First-principles data

## Ni5SiSe2 (#139), 2D form, 1-layer
PBEsol+DMFT results
calculated band gap: 0.0 eV

## ZnMgS2(010) (#62), 9.1 Å slab
HISS results
calculated band gap: 3.9 eV